Rb2U2TiS6 (space group C2/m) by r2SCAN+rVV10 => magnetic moment on the uranium atom 2.16 μB, magnetic moment on the titanium atom 0.94 μB
MnVTe3 (space group P21/m) by r2SCAN+rVV10 => magnetic moment on the manganese atom 4.01 μB, magnetic moment on the vanadium atom 2.18 μB
K2PuBr4Cl2 (space group C2/m) by r2SCAN+rVV10 => magnetic moment on the plutonium atom 3.89 μB, magnetic moment on the bromine atom -0.03 μB
Ba7In2P (space group C2/c) by r²SCAN => magnetic moment on the indium atom 0.04 μB
CaSc2Ni9 (space group R-3m) by r²SCAN => magnetic moment on the calcium atom -0.03 μB, magnetic moment on the scandium atom -0.10 μB
Mg2Co3MnS8 (space group R-3m) by r²SCAN => magnetic moment on the manganese atom 3.71 μB
V4FeNi15 (space group P4/mmm) by r²SCAN => magnetic moment on the iron atom 3.29 μB
CaCoTeO6 (space group C2) by r2SCAN+U => magnetic moment on the cobalt atom 0.91 μB